Calculated properties

Ti6Rh7Al16 (Fm-3m), neutral Rh-on-Ti antisite, 29-atom cell, from the pure elements
functional: LDA
remark: doubtful: it includes the strain energy of another functional's geometry
formation energy: -0.14 eV

Hf$_{4}$NbN$_{4}$ (I4/m), neutral missing Nb atom (v$_{\mathrm{Nb}}$), 36-atom cell, μ$_{i}$ = μ$_{i}$(pure element)
functional: HSE06
remark: doubtful: it includes the strain energy of another functional's geometry
formation energy: 1.95 eV

Au$_{6}$InSn$_{3}$ (Cmc2$_{1}$), neutral interstitial C atom (C$_{\mathrm{i}}$), 40-atom cell, μ$_{i}$ = μ$_{i}$(pure element)
functional: LDA
remark: doubtful: it includes the strain energy of another functional's geometry
formation energy: 3.54 eV

Sr3CaAl8 (Cm), neutral Al vacancy (site 2 of 4), 36-atom cell, from the pure elements
functional: r2SCAN-L
remark: doubtful: it includes the strain energy of another functional's geometry
formation energy: 1.15 eV

SrCa2Zn2Si2 (R-3m), neutral Ca interstitial, 28-atom cell, from the pure elements
functional: PET-OMat-S (machine-learned potential)
formation energy: 1.51 eV

Cs$_{2}$LiCoC$_{6}$N$_{6}$ (Fm$\bar{3}$m), neutral N on the C site (N$_{\mathrm{C}}$), 32-atom cell, μ$_{i}$ = μ$_{i}$(pure element)
functional: MACE-MPA-0 (machine-learned potential)
formation energy: -0.03 eV

CaNi$_{4}$Al$_{8}$ (C2/m), neutral interstitial H atom (H$_{\mathrm{i}}$), 26-atom cell, μ$_{i}$ = μ$_{i}$(pure element)
functional: PBEsol
formation energy: 0.08 eV

Mg$_{3}$Zr (P6$_{3}$/mmc), neutral missing Zr atom (v$_{\mathrm{Zr}}$), supercell size: 24 atoms, chemical potential limit: Zr-rich
functional: HSE06
remark: doubtful: it includes the strain energy of another functional's geometry
formation energy: 0.94 eV

Pb$_{6}$SnSe$_{4}$Te$_{3}$ (Cm), neutral missing Se atom (v$_{\mathrm{Se}}$) (site 2 of 4), 42-atom cell, μ$_{i}$ = μ$_{i}$(pure element)
functional: MACE-MPA-0 (machine-learned potential)
formation energy: 1.55 eV

NbCo2Cu (Fm-3m), neutral Co vacancy, 32-atom cell, from the pure elements
functional: OFR2
remark: doubtful: it includes the strain energy of another functional's geometry
formation energy: 1.16 eV

K$_{3}$Ag$_{3}$Sb$_{2}$ (R$\bar{3}$m), neutral native K interstitial (K$_{\mathrm{i}}$), 32-atom cell, μ$_{i}$ = μ$_{i}$(pure element)
functional: r2SCAN
formation energy: 1.03 eV

In$_{7}$GaSe$_{6}$S$_{2}$ (P1), neutral missing In atom (v$_{\mathrm{In}}$) (site 5 of 7), 32-atom cell, μ$_{i}$ = μ$_{i}$(pure element)
functional: rVV10
remark: doubtful
formation energy: 2.01 eV